Simulation summary

According to DFT (r2SCAN), AuBe5-type ZrNi5 in #216 has a log moment slope with log volume of 1.83 and a hydrostatic bulk modulus of 197 GPa.
According to DFT (r2SCAN), Zr2Co2In in P4/mbm has an electrons per atom (filled shells, In 5p) of 2.5 and a band centre from the Fermi level (filled shells, In 5p) of -2.64 eV.
According to hybrid DFT (HSE06), C9H12O3S in P21 has a calculated band gap of 4.7 eV.
At the DFT (r2SCAN) level, Ca2HfZrO6 in #14 shows a hole mass (normal to the ab plane) of 0.86 m_e, a hole mass (along a) of 4.0 m_e and a hole mass (along b) of 4.9 m_e.